{"compound": "amorphous Al2O3 with 7.2 OH/nm²", "system": "H2 adsorbed on a full inhibitor layer of HCOOH (bound by HCOOH + OH* → CHO2* + H2O; 4.5 per nm²), 1.11 nm² cell, gas at 10 Pa", "method": "transition-state theory on HSE06-D3(BJ)//r²SCAN+rVV10", "remark": "r2SCAN+rVV10 missed its lab check on layers' densities and losses; one patch of a glass that a learned potential made; the slab has a lower form", "log10 of the equilibrium fractional coverage by the intact molecule at 250 °C, ignoring reactions": -7.7}
{"compound": "bare TiN(100) slab", "system": "tricarbonyl(trimethylenemethane)ruthenium adsorbed on a full inhibitor layer of 3-hexyne (bound by hexyne → C6H9* + ½ H2; 2.8 per nm²), 1.78 nm² cell, gas at 10 Pa", "method": "transition-state theory on rev-vdW-DF2//r²SCAN+rVV10", "remark": "not checked against measurements; its electronic state is in doubt; with estimated vibrations", "log10 of the equilibrium fractional coverage by the intact molecule at 250 °C, ignoring reactions": -11.3}
{"compound": "a-Si3N4 with an areal density of 4.3 per nm² for NH2 and 4.3 per nm² for NH", "system": "MoO2Cl2 adsorbed on a full inhibitor layer of butanoic acid (bound by nPrCOOH + NH2* → C4H7O2* + NH3; 4.3 per nm²), less one molecule per cell,, 1.16 nm² cell, gas at 10 Pa", "method": "transition-state theory on optB88-vdW//r²SCAN+rVV10", "remark": "not checked against measurements; one patch of a glass that a learned potential made; the slab has a lower form; with estimated vibrations", "log10 of the equilibrium fractional coverage by the intact molecule at 400 °C, ignoring reactions": -7.0}
{"compound": "methylated a-SiO2 (SiOCH model) with 2.8 Si-CH3 and 1.4 OH per nm²", "system": "triethylaluminium adsorbed on a full inhibitor layer of (dimethylamino)trimethylsilane (bound by SiMe3(NMe2) + H* → SiC3H9* + C2H7N; 0.7 per nm²), 1.45 nm² cell, gas at 10 Pa", "method": "transition-state theory on rev-vdW-DF2//r²SCAN+rVV10", "remark": "not checked against measurements; one patch of a glass that a learned potential made; the slab may have a lower form; with estimated vibrations", "log10 of the equilibrium fractional coverage by the intact molecule at 250 °C, ignoring reactions": -9.2}
{"compound": "bare W(110) slab", "system": "methoxo(methyl)bis(methylcyclopentadienyl)hafnium adsorbed on a full inhibitor layer of pyridine (bound by pyridine → C5H4N* + ½ H2; 4.7 per nm²), 1.48 nm² cell, gas at 10 Pa", "method": "transition-state theory on rev-vdW-DF2//r²SCAN+rVV10", "remark": "not checked against measurements; with estimated vibrations", "log10 of the equilibrium fractional coverage by the intact molecule at 250 °C, ignoring reactions": -10.0}
{"compound": "bare Ru(0001) slab", "system": "(cyclopentadienyl)tris(dimethylamido)hafnium adsorbed on a full inhibitor layer of C6H6 (bound by C6H6 → C6H6*; 2.5 per nm²), 1.57 nm² cell, gas at 10 Pa", "method": "transition-state theory on rev-vdW-DF2//r²SCAN+rVV10", "remark": "not checked against measurements; with estimated vibrations", "log10 of the equilibrium fractional coverage by the intact molecule at 250 °C, ignoring reactions": -9.4}
{"compound": "bare Cu(100) slab", "system": "HfCl4 adsorbed on a full inhibitor layer of (dimethylamino)trimethylsilane (bound by SiMe3(NMe2) → SiC5H14N* + ½ H2; 2.0 per nm²), 1.01 nm² cell, gas at 10 Pa", "method": "transition-state theory on rev-vdW-DF2//r²SCAN+rVV10", "remark": "not checked against measurements; it binds more strongly between the inhibitors; rates may be too high at low temperature; with estimated vibrations", "log10 of the equilibrium fractional coverage by the intact molecule at 250 °C, ignoring reactions": -5.6}
{"compound": "amorphous MoO3 with 4.1 OH per nm² (a model of molybdenum's native oxide)", "system": "tricarbonyl(trimethylenemethane)ruthenium adsorbed on a full inhibitor layer of (dimethylamino)trimethylsilane (bound by SiMe3(NMe2) + H* → SiC3H9* + C2H7N; 2.7 per nm²), 1.46 nm² cell, gas at 10 Pa", "method": "transition-state theory on rev-vdW-DF2//r²SCAN+rVV10", "remark": "not checked against measurements; one patch of a glass that a learned potential made; with estimated vibrations", "log10 of the equilibrium fractional coverage by the intact molecule at 250 °C, ignoring reactions": -10.4}